Zn replacing Al near the interface of an amorphous Al2O3 layer on amorphous InGaZn4O7, 5.1 Å into the amorphous Al2O3 from interface 2, at a site bonded to 5 O / TASK (remark: one site in one model; a metastable level in HSE06; the same calculation in HSE06 missed its lab check) / E(0/-1) − E_V, with E_V of amorphous InGaZn4O7 0.08 eV
interstitial C near the a-HfO2/a-InGaZn4O7 interface, 1.1 Å into the amorphous InGaZn4O7 from interface 2, bonded to 3 O at charge +4, bonded to 1 In + 2 O at charge 0 / DFT-HSE06 (remark: one site in one model; a metastable level; the glass itself may hold the carrier; its depth differs with its charge; this method missed its lab check) / E(+3/+2) − E_V, with E_V of amorphous InGaZn4O7 2.07 eV / (+3/+2) charge transition level below the CBM of amorphous InGaZn4O7 0.40 eV / E(+3/+2) − E_V, with E_V of amorphous HfO2 2.10 eV / (+3/+2) charge transition level below the CBM of amorphous HfO2 3.46 eV